First-principles data

DFT (r2SCAN) predicts that Li2VBeH6 (P21) has a magnetic moment per atom of 0.00 μB per atom.
DFT (r2SCAN) gives GeF2 (P212121, orthorhombic) a magnetic moment per atom of 0.00 μB per atom.